Calculated properties

α-cristobalite SiO2(101) slab with 4.9 single Si–OH groups per square nanometer of surface, reaction Ga-O-H* + GaMe3 → Ga-O-GaMe2* + CH4 (next cycle's ligand exchange; following O-H* + GaMe3 → O-GaMe2* + CH4 and then O-GaMe2* + H2O → O-GaMe(OH)* + CH4 and then O-GaMe(OH)* + H2O → O-Ga(OH)2* + CH4; the grafted Ga is bonded to one O and one OH of the surface), periodic cell with a 1.63 nm² cross section | HSE06-D3(BJ)//r2SCAN+rVV10 (remark: the starting surface has a lower form) | computed band gap of the thin slab before the reaction step (surface states included) 7.13 eV | vacuum-aligned highest occupied eigenvalue of the initial slab -8.66 eV | lowest unoccupied energy level of the starting slab with respect to vacuum -1.53 eV | computed energy gap of the thin slab including surface states at the reaction's saddle point 5.51 eV | computed final-state band gap Eg of the thin slab (with surface states, without any gas-phase product) 5.96 eV | highest occupied level of the slab relative to the vacuum level after the reaction and removal of any gaseous product -7.35 eV